First-principles data

solid solution of bromine in aluminum at a temperature of 900 K | r2SCAN | free energy of segregation to grain boundaries: -1.58 eV | segregation energy at the deepest site: -1.93 eV | volume added per dissolved atom: 12.8 Å³
CaCo2O4 [Pnma], partner: Pd(001) | r²SCAN+rVV10 | work of adhesion to Pd(001) by r2SCAN+rVV10: 1.85 J/m² | wetting ratio with Pd(001) by r2SCAN+rVV10: 0.44 | energy of the interface with Pd(001) by r2SCAN+rVV10: 2.63 J/m²